DFT (PBEsol) predicts that monoclinic ordered Ge$_{0.5}$Si$_{0.5}$O$_{2}$ [No. 12] has an electron effective mass of 0.36 m₀.
Tersoff (force field) predicts that monoclinic ordered Ge$_{0.25}$Si$_{0.75}$ [No. 12] has a lowest optical-branch frequency at the BZ center (negative for an imaginary mode) of 142.6 cm^-1.
AM05 predicts that trigonal Fe$_{3}$Ir$_{6}$GeSi$_{2}$ [No. 164] (lattice parameters set to Fe$_{3}$Co$_{6}$GeSi$_{2}$ values) has a net magnetic moment μ of 0.74 μB/atom.
DFT (PBE) gives Co3NiSi8 [C2/m] (+1.6% biaxial strain in the (100) plane) an electronic DOS in a window of about ±0.4 eV centered on the Fermi energy of 0.291 states/eV per atom and a mean biaxial stress (tension positive) of 4.948 GPa.
WC predicts that rhombohedral PbSn [No. 166] (starting from the R3m structure) (remark: doubtful) has an electronic DOS in a window of about ±0.2 eV centered on the Fermi energy of 0.510 states/eV per atom and an average electron speed at the Fermi level of 15.17 10⁵ m/s.
DFT (r2SCAN) gives trigonal VCr$_{2}$Ta$_{3}$C$_{6}$ [No. 143] an electronic DOS in a window of about ±0.4 eV centered on the Fermi energy of 0.432 states/eV per atom.
vdW-DF-cx predicts that monoclinic ordered Mg$_{0.5}$Zn$_{0.5}$O [No. 6] ((010) biaxial strain, ε = -2%) has an electron effective mass of 0.26 m₀.
DFT (PBE) predicts that trigonal CdHgSTe [No. 156] (+1.6% (0001) biaxial strain, out-of-plane dimension fixed) has a strain-induced change in total energy of 4.302 meV per atom and a mean biaxial stress (tension positive) of 1.304 GPa.
PW91 predicts that CsTiBr3 [P63/mmc] has an electronic DOS in a window of about ±0.2 eV centered on the Fermi energy of 0.595 states/eV per atom and a spin polarization P close to the Fermi level of 81.89 %.
r2SCAN+D3(BJ) predicts that SnSSe [P3m1] (+2.4% biaxial strain in the (0001) plane) has a strain-induced change in total energy of 11.92 meV per atom and a mean biaxial stress (tension positive) of 3.152 GPa.
DFT (PBE) predicts that Mg3S2Se [I-4m2] has a volume per atom of 24.9 A^3/atom.
DFT (r2SCAN) predicts that orthorhombic YSc$_{2}$In$_{2}$N$_{5}$ [No. 44] ((001) biaxial strain, ε = -1%) (remark: doubtful) has a m$_{h}$* (harmonic average over directions) of 0.435 m₀.
DFT (PBE) gives hexagonal Gd$_{2}$In [No. 194] a maximum local spin moment of 7.218 μB.
DFT (PBEsol) predicts that fcc silver has a crystallographic density D$_{x}$ of 10.77 g/cm3, an average nearest-neighbor distance of 2.866 Å, an a-axis length of 4.053 Å and a mean distance d$_{avg}$ of the 12 nearest atoms from the Ag site of 2.866 Å. In the lab, it shows a density of 10.51 g/cm³ (99.9% Ag) and a = 4.09 Å (fcc, in calcined multiphase oxide composite powder, XRD Rietveld refinement).
DFT (PBEsol) predicts that orthorhombic Fe$_{3}$CoPdNi [No. 38] (-0.75% strain applied along the [001] axis) has an a-axis length of 3.575 Å, a b of 3.651 Å, a length of lattice vector c of 10.67 Å, a crystallographic density D$_{x}$ of 9.339 g/cm3, an average nearest-neighbor distance of 2.480 Å and a shortest Pd–neighbor distance in the first coordination shell of 2.555 Å.
DFT (PBEsol) gives orthorhombic Pb$_{3}$ZrTi$_{2}$O$_{9}$ [No. 25] ((001) biaxial strain, ε = -1%) (remark: doubtful) a m$_{h}$* (harmonic average over directions) of 0.500 m₀.
PBE+D3(BJ) gives monoclinic lithium metathiogermanate (Li$_{2}$GeS$_{3}$) [No. 9] ([001]–[010] shear strain: +1.12%) a theoretical lowest direct bandgap of 2.387 eV.
DFT (PBEsol) gives rock-salt InN [Fm-3m] a bulk modulus B of 179 GPa. Measurements on it find a bulk modulus of 163 GPa (rock-salt, high-pressure phase, zero-pressure value, energy-dispersive XRD).
MACE-MPA-0 (machine-learned potential) gives hexagonal ThAl$_{2}$ [No. 191] (+2.4% [0001] uniaxial strain, lateral dimensions fixed) (remark: without LO-TO splitting) a highest optical phonon frequency at Γ of 376 cm^-1.
PET-OMAD-S (machine-learned potential) gives orthorhombic ordered Hf$_{0.5}$Ti$_{0.5}$Si [No. 31] (-2.25% (001) biaxial strain, out-of-plane dimension fixed) a strain-induced change in total energy of 18.28 meV per atom and a mean biaxial stress (tension positive) of -8.805 GPa.
PBE+D3(BJ) predicts that trigonal WMoSe$_{2}$Te$_{2}$ [No. 156] has an electron effective mass of 0.46 m₀.
DFT (PBE) predicts that tetragonal Ti$_{2}$Ta$_{2}$Ni$_{2}$B [No. 119] has a net magnetic moment μ of 0.00 μB/atom.
rSCAN predicts that tetragonal Sr$_{2}$NbTiO$_{6}$ [No. 123] (remark: doubtful: it includes the strain energy of another functional's geometry) has an E$_{f}$ of -3.35 eV per atom.
PBE+D3(BJ) predicts that rhombohedral VSTe [No. 160] (under 2 GPa pressure) has an electronic DOS in a window of about ±0.2 eV centered on the Fermi energy of 0.527 states/eV per atom, an average electron speed at the Fermi level of 1.974 10⁵ m/s, a spin polarization P close to the Fermi level of -54.05 % and a maximum local spin moment of 0.642 μB.